r2SCAN on r2SCAN+rVV10 geometries predicts that a surface Ge atom (bonded to 3 Ge, and to Ru of the adsorbate; 1.2 Å below the adsorbate-free surface's top heavy atom; one of 2 alike) beside reacted RuO4 (split into GeHO3Ru (with GeH from the slab, on Ge) and O (on Ge)) on H-terminated Ge(100)-(2×1) (one H per dimer atom) (surface coverage 0.78 nm⁻²) (remark: other products may be lower) has a ground-state partial charge on Ge from Bader analysis of 0.14 e, a Bader charge on core-ionised Ge, counting the hole's positive charge of -0.21 e and an initial-state Ge 3d5/2 CLS range over like atoms (max − min) of 0.06 eV.